Computed values

L21 AlNbRu2, r2SCAN-optimized geometry by r2SCAN meta-GGA (remark: its Fermi surface is small, so slight doping could change this greatly; it has a gap, or nearly one, in some functional, so may be no metal) => G/A (ballistic) across (001) 0.0316 ×10¹⁵ S/m², G/A (ballistic) across (110) 0.0336 ×10¹⁵ S/m², G/A (ballistic) across (111) 0.0350 ×10¹⁵ S/m²
SiHCl3 adsorbed on fluorinated monoclinic ZrO2(-111), with 18.0 F per nm², coverage 0.75 per nm², intact by RPBE-D3//r2SCAN+rVV10 (remark: not checked against measurements; the surface is metastable, as it has a lower form) => E_slab+ads − E_slab − E_ads,free -0.32 eV
B_Al–O_N pair at the 180° (11-20) domain wall in wurtzite AlN, armchair-type inversion boundary, defect complex of charge +1 at fractional coordinates (0.333, 0.667, 0) and (-0.333, 0.333, 0) of the nonpolar parent phase, one per 107 Å² of wall, flat-wall motion imposed by r2SCAN+rVV10 (remark: not checked against measurements) => clean-wall barrier for an equal wall area 2.042 eV
third transition state in the aqueous cleavage of the Si-Si bond of Si(OH)3-SiH2OH (a cluster model of silicon) by HF, 3 further explicit waters, etchant at 1 mol/L, associative path; at this point: 2 H transfers by B3LYP-D4/C-PCM => r(Si–Si_leaving) 3.904 angstrom, absolute value of the imaginary frequency 1013 cm^-1
antipolar orthorhombic (Pbca) Hf0.5Zr0.5O2 with Mg on 3.12% of the cation sites and compensating vacancies on 1.56% of the O sites, clamped to the polar phase's (111) plane at +2% biaxial strain, in its own lowest orientation, one quasi-random Zr16Hf15MgO63 cell by r2SCAN+rVV10 => average QTAIM atomic charge of Mg 1.77 e, average QTAIM atomic charge of Hf 2.73 e, average QTAIM atomic charge of Zr 2.69 e, average QTAIM atomic charge of O -1.36 e
hydroxyl-covered monoclinic HfO2(-111) with OH densities of 2.3 nm⁻² (terminal) and 2.3 nm⁻² (bridging), surface O atom (bonded to H and 2 Hf; 0.3 Å below the adsorbate-free surface's top heavy atom) beside the adsorbed product of the step O-H* + SiMe3(NMe2) → O-SiMe3* + HNMe2, surface coverage 0.76 nm⁻² by r2SCAN+rVV10 (remark: the product may have lower forms) => bond distance R(O–H) 0.96 angstrom, smallest bonded O–Hf distance 2.19 angstrom, maximum bond distance r_max(O–Hf) 2.30 angstrom
hydroxylated h-La2O3(0001) (rearranged, surface OH) after OH → Cl substitution at 10.0 nm⁻², cell area 1.20 nm² by r2SCAN+rVV10 (remark: a rebuilt layer, which a real surface needn't reach) => E_VBM − E_vac for the upper half of the slab -7.12 eV, conduction band minimum of the slab's upper half relative to vacuum -2.59 eV
amorphous Al2O3 with 7.2 OH/nm², reaction Mo(CO)6 → Mo(CO)5* + CO at a full inhibitor layer of (dimethylamino)dimethyl(octyl)silane (bound by SiMe2(nOct)(NMe2) + H* → SiC10H23* + C2H7N; 2.7 per nm²), supercell area 1.11 nm², p_gas = 10 Pa by transition-state theory on ωB97M-V//r2SCAN+rVV10 (remark: not checked against measurements; from a constrained structure, not a true saddle; one patch of a glass that a learned potential made; the final products' energy is unknown; the slab has a lower form; with estimated vibrations) => log10 of the net rate per site in s⁻¹ at 150 °C, ignoring competing reactions -69.3, log10 of the net rate per site in s⁻¹ at 250 °C, ignoring competing reactions -56.1, log10 of the net rate per site in s⁻¹ at 350 °C, ignoring competing reactions -47.1
a-InGaZnO4 (low density, 5.24 g/cc), O atom (bonded to 1 In and 3 Zn at 2.05 to 2.07 Å), quenched sample no. 1, free of defects by HSE06 on r2SCAN geometries (remark: such values missed their lab check; a learned potential made the glass) => ¹⁷O QCC (C_Q) 2.76 MHz
polar orthorhombic (Pca21) Hf0.5Zr0.5O2 with N on 1.56% of the anion sites and F on 1.56% of the anion sites, stress-free, one Hf16Zr16O62NF SQS, monodomain, 1 = long axis, 3 = polarization direction with fluorite as the nonpolar reference by r2SCAN+rVV10 => clamped-ion e33 0.62 C m⁻², internal-strain contribution to the piezoelectric constant e33 -2.00 C m⁻², clamped-ion component C33 of the elastic tensor 439 GPa
gas-phase reaction TaO(OiPr)3 → TaO(OH)(OiPr)2 + propene by transition-state theory on ωB97M-V//PBE0-D3(BJ) (remark: not checked against measurements) => log10 of the high-pressure-limit rate constant in s⁻¹ at 200 °C -12.2, log10 of the high-pressure-limit rate constant in s⁻¹ at 300 °C -7.5, log10 of the high-pressure-limit rate constant in s⁻¹ at 400 °C -4.1
polar orthorhombic (Pca21) Hf0.5Zr0.5O2 with Ga on 9.38% of the cation sites and V on 9.38% of the cation sites, cell and ions relaxed to zero stress, single Hf13Zr13Ga3V3O64 SQS cell by r2SCAN+rVV10 => average QTAIM atomic charge of Ga 2.01 e, average QTAIM atomic charge of Hf 2.73 e, average QTAIM atomic charge of Zr 2.69 e, average QTAIM atomic charge of V 2.36 e, average QTAIM atomic charge of O -1.30 e